First-principles data

r2SCAN on r2SCAN+rVV10 geometries gives a surface O atom (bonded to 2 Zr; 0.2 Å below the surface's top heavy atom; one of 8 alike) of bare monoclinic ZrO2(001) (remark: the surface is metastable, as it has a lower form) an O Bader charge (ground state) of -1.28 e, a final-state partial charge on O from Bader analysis, including the charge of the core hole of -0.78 e and a range of initial-state O 1s core-level shifts among like atoms (max − min) of 0.06 eV. r2SCAN on r2SCAN+rVV10 geometries gives a surface O atom (bonded to Si, and to Hf of the adsorbate; 0.2 Å above the adsorbate-free surface's top heavy atom) beside reacted Hf(NEtMe)4 (turned into C12H33HfN4 (with H from the slab, on O)) on Si(100)-(2×1), with one OH and one H on each dimer, and every OH on the same side of the row (coverage 0.42 per nm²) (remark: other products may be lower) an O Bader charge (ground state) of -1.51 e and a final-state partial charge on O from Bader analysis, including the charge of the core hole of -0.90 e.